Within r²SCAN on r²SCAN+rVV10 geometries, an O atom (in H3O3Si; bonded to O and Si) of the adsorbed product of the step O-SiH3* + O3 → O-SiH2(OOOH)* (earlier: SiH3(NiPr2) binds at O-H and loses NiPr2 as HNiPr2) on low-cristobalite SiO2 (101) facet terminated by single silanols at 4.9/nm² (coverage 0.61 per nm²) (remark: the product may have lower forms) is found to have a ground-state Bader charge of O of -0.82 e, a Bader atomic charge q(O) in the core-hole final state, hole charge counted of -0.46 e and a screening electrons gained by the adsorbate with the core hole (Bader count, which overstates charge transfer) of 0.11.